Computed values

## orthorhombic Ba-Ag-In compound BaAgIn3 (Cmcm)
DFT (r2SCAN) results
principal EFG component V_zz at the Ba site: 4.18 ×10²¹ V/m²
EFG asymmetry parameter η at the Ba site: 0.06
size of the Ba NMR quadrupolar coupling C_Q: 23.8 MHz
Ba NQR frequency ν_NQR (highest line): 11.9 MHz
principal EFG component V_zz at the Ag site: -2.91 ×10²¹ V/m²
EFG asymmetry parameter η at the Ag site: 0.77

## orthorhombic SrZnOSe (Pnma)
DFT (r2SCAN) results
energy spacing of the two uppermost valence bands: 0.04 eV

## C14H30N8O4Pt (P-1)
r2SCAN+rVV10 results
E_coh (SOC): 4.38 eV per atom

## CsRbPtTe2 (Imm2)
r2SCAN+rVV10 results
electron effective mass m*: 0.58 m0

## orthorhombic Ba5(BO3)3Cl (C222_1)
hybrid DFT (HSE06) results
calculated min. direct gap: 5.46 eV
calculated band gap including spin-orbit coupling: 5.36 eV

## IrZn3 (I4/mmm)
DFT (r2SCAN) results
shear modulus: 56.2 GPa
E: 152 GPa
negative ratio of transverse to axial strain: 0.35
mass per unit volume: 11.9 g/cm^3
inverse volume compressibility: 168 GPa
elastic anisotropy (universal index): 3.3

## inverse Heusler TiFe2Co
DFT (r2SCAN) results
logarithmic volume derivative of the magnetic moment: 1.26
inverse volume compressibility: 161 GPa

## tetragonal LaFe2SiP (I4mm)
DFT (r2SCAN) results
principal EFG component V_zz at the Si site: 4.44 ×10²¹ V/m²
EFG asymmetry parameter η at the Si site: 0.10
principal EFG component V_zz at the P site: 5.03 ×10²¹ V/m²
EFG asymmetry parameter η at the P site: 0.17

## orthorhombic Sr4AlTaO8 (strontium aluminum tantalum oxide) (Cmmm)
DFT (r2SCAN) results
shear modulus: 80.4 GPa
E: 202 GPa
negative ratio of transverse to axial strain: 0.26
mass per unit volume: 6.02 g/cm^3
inverse volume compressibility: 138 GPa
elastic anisotropy (universal index): 0.05

## tetragonal Ba-Mg-In compound BaMg2In2 (I4/mmm)
DFT (r2SCAN) results
400–700 nm absorption cross section per volume of a sphere in water in the small-particle limit: 20 μm²/μm³
700–1350 nm absorption cross section per volume of a sphere in water in the small-particle limit: 6.7 μm²/μm³

## cubic RbAg3HfS4 (rubidium silver hafnium sulfide) (P-43m)
hybrid DFT (HSE06) results
calculated VBM–CBM gap: 2.39 eV

## hP12-WB2 (P63/mmc)
DFT (r2SCAN) results
400–700 nm absorption cross section per volume of a sphere in water in the small-particle limit: 15 μm²/μm³
700–1350 nm absorption cross section per volume of a sphere in water in the small-particle limit: 4.9 μm²/μm³